Calculated properties

Task: estimate the HSE06 with spin–orbit coupling result for the Zn0.625Mg0.375O–Zn0.9375Mg0.0625O heterointerface, pseudomorphic on In0.125Ga0.875N(0001) (remark: this method failed a lab check: barrier for holes).
Answer: band offset VBM(Mg0.375Zn0.625O) − VBM(Mg0.0625Zn0.9375O) -0.281 eV